Computed values

Formula; Symmetry; Case; Method; Remark; Configurational energy relative to the ordered R3m structure containing 14% unlike pairs [meV atom⁻¹]
rhombohedral Hg₄Mg₃Se₇; #160; R3m order with 43% unlike pairs; OFR2; doubtful: it includes the strain energy of another functional's geometry; 2.369